compound & space group & case & functional & remark & result \\
\hline
tetragonal lanthanum zirconium arsenide LaZrAs & P4/nmm & - & TM & - & DOS within ~0.4 eV of E$_{F}$ 0.882 states/eV per atom \\
hexagonal Mg-Ir-Pt-Al compound Mg$_{4}$IrPtAl$_{2}$ & P-6m2 & Zn substituting for Pt, 1-in-4 replacement & DFT-LDA & doubtful & DOS within ~0.4 eV of E$_{F}$ 0.337 states/eV per atom \\
cubic barium iridium phosphide BaIrP & P2$_{1}$3 & - & SCAN+rVV10 & - & DOS within ~0.4 eV of E$_{F}$ 0.292 states/eV per atom \\
Sc2ZrAlC & P4/mmm & P substituting for C, 1 in 6 & DFT (PBEsol) & - & DOS within ~0.4 eV of E$_{F}$ 0.430 states/eV per atom \\
Sc5N4 & R-3m & neutral Sc vacancy (site 3 of 3), 36-atom cell & HSE06 hybrid DFT & - & DOS within ~0.4 eV of E$_{F}$ 0.122 states/eV per atom \\
cubic titanium iridium boride Ti$_{2}$Ir$_{6}$B & Fm-3m & Nb substituting for Ti, 1-in-8 replacement & revTPSS & - & DOS within ~0.4 eV of E$_{F}$ 0.416 states/eV per atom \\
orthorhombic ruthenium aluminum phosphide Ru$_{6}$Al$_{5}$P & Immm & neutral vacant Al site (site 1 of 3), 24-atom supercell & HSE06 hybrid DFT & - & DOS within ~0.4 eV of E$_{F}$ 0.550 states/eV per atom \\
triclinic scandium hafnium nitride ScHf$_{5}$N$_{5}$ & P-1 & neutral interstitial N, 33-atom supercell & BEEF-vdW & - & DOS within ~0.4 eV of E$_{F}$ 0.301 states/eV per atom \\
Au5Ag6Cu & Immm & neutral Au vacancy (site 2 of 3), 36-atom cell & optPBE-vdW & - & DOS within ~0.4 eV of E$_{F}$ 0.273 states/eV per atom \\
orthorhombic gold fluoride AuF$_{2}$ & Cmce & Zn substituting for Au, 1-in-8 replacement & vdW-DF & - & DOS within ~0.4 eV of E$_{F}$ 0.484 states/eV per atom \\
B2 CoAl & Pm-3m & - & HSE06 hybrid DFT & - & DOS within ~0.4 eV of E$_{F}$ 0.259 states/eV per atom \\
cubic Ba$_{4}$SrB$_{3}$N$_{6}$ & Im-3m & K substituting for Ba, 1-in-8 replacement & HSE06 hybrid DFT & - & DOS within ~0.4 eV of E$_{F}$ 0.297 states/eV per atom \\
orthorhombic potassium scandium ruthenium oxide KScRu$_{2}$O$_{6}$ & Imm2 & Bi substituting for Ru, 1-in-6 replacement & HSE06 hybrid DFT & doubtful: the average over energy may be far from the value at the Fermi level itself, and can even change the other way & DOS within ~0.4 eV of E$_{F}$ 0.068 states/eV per atom; spin polarisation near the Fermi level -91.51 % \\
MgY5Sc4 & P4/mmm & neutral Mg interstitial, 40-atom cell & DFT (PBEsol) & - & DOS within ~0.4 eV of E$_{F}$ 1.439 states/eV per atom \\
Na2AgPbCl6 & R3 & neutral Cl vacancy (site 2 of 2), 30-atom cell & r2SCAN meta-GGA & - & DOS within ~0.4 eV of E$_{F}$ 0.261 states/eV per atom \\
orthorhombic ordered Ag$_{7}$Sn$_{0.5}$Ge$_{0.5}$ & Amm2 & neutral interstitial O atom, 32-atom supercell & HISS & - & DOS within ~0.4 eV of E$_{F}$ 0.241 states/eV per atom \\